| formula | space group | case | theory | remark | result | experiment |
|---|---|---|---|---|---|---|
| TaNbCo5Ni | P4/mmm | - | r2SCAN-L | - | density of electronic states g(E) within roughly 0.4 eV on either side of the Fermi level 0.866 states/eV per atom | - |
| aluminum chloride oxide (AlOCl) | Pca2_1, No. 29 | - | HSE06+D3 | - | unit-cell parameter a 5.520 Å; lattice constant b 8.414 Å; c 4.937 Å; density 2.272 g/cc; average nearest-neighbor distance ⟨dNN⟩ 1.880 Å; average interlayer spacing 8.414 Å | AlOCl (Pmmn): density 2.6 g/cm³ (powder, X-ray density, X-ray diffraction) |
| CsCl-type nickel monoaluminide | - | Ag(Ni), substitution level 1/16 | r2SCAN+rVV10 | - | ΔE_sub 1.8 eV | - |
| AgNbHf2(1 1 0) slab | P4/mmm, No. 123 | 7.1 Å thick layer | DFT-HSE06 | doubtful: it includes the strain energy of another functional's geometry | surface formation energy 2.0 J/m^2 | - |